Computed values

PBE0@PBE predicts that MgGeO2 (R-3m) has a calculated direct band gap of 3.139 eV. HSE06 predicts that cubic cadmium sulphide (F4̄3m) (ε_biax = +2.4% in the (001) plane) has a calculated direct band gap of 1.712 eV. As measured, unstrained CdS (sphalerite, F-43m) has a band gap of 2.42 eV (298 K). PBE predicts that rock salt calcium selenide (6 GPa) has a calculated direct band gap of 2.756 eV. Experiment gives CaSe (NaCl type, Fm-3m) at ambient pressure a smallest direct gap of 4.9 eV (single crystal, 2 K, direct gap at X point). vdW-DF-C09 gives HfPtSi (F-43m) (+1.2% biaxial strain in the (001) plane) a calculated direct band gap of 2.016 eV.